Computed values

nickel monosilicide (NiSi) (space group Pnma), one C atom captured by the Si monovacancy, C coordinated by 5 Ni; r2SCAN+rVV10 on rescaled r2SCAN geometries (remark: not checked against measurements); binding energy of interstitial carbon to the vacancy excluding ZPE (positive for attraction) 1.62 eV; vacancy trap binding energy for the carbon interstitial (attraction positive, r2SCAN ZPVE included) 1.66 eV
N5Ta4 (space group I4/m), one C atom captured by the N monovacancy, lowest-energy N site, C coordinated to 5 Ta; RPBE on rescaled r2SCAN geometries (remark: not checked against measurements); binding energy of interstitial carbon to the vacancy excluding ZPE (positive for attraction) 4.45 eV; vacancy trap binding energy for the carbon interstitial (attraction positive, r2SCAN ZPVE included) 4.47 eV
osmium (Os) (space group P63/mmc), bound vacancy–carbon pair, C coordinated by 5 Os; r2SCAN+rVV10 on rescaled r2SCAN geometries (remark: not checked against measurements); binding energy of interstitial carbon to the vacancy excluding ZPE (positive for attraction) 1.88 eV; vacancy trap binding energy for the carbon interstitial (attraction positive, r2SCAN ZPVE included) 1.90 eV